DFT results

formula; case; functional; remark; initial-state Ga 1s core-level binding energy shift relative to the Ga average in the defect-free film [eV]; Ga 1s binding energy shift without final-state effects, relative to the same atom in the absence of the defect [eV]
amorphous InGaZnO4 of low density (5.53 g/cm³); "Ga atom (bonded to 4 O; 2.60 Å from the defect) at an O vacancy (charge 0; the missing O was bonded to 1 In, 1 Ga and 1 Zn; nearest metals Zn at 2.2 Å, In at 2.2 Å, Ga at 2.6 Å, Zn at 3.2 Å and Zn at 3.3 Å)"; r2SCAN; "not checked against measurements; a learned potential made the glass; it may ionize in a larger cell; with the core hole its sign may differ"; 0.39; 0.35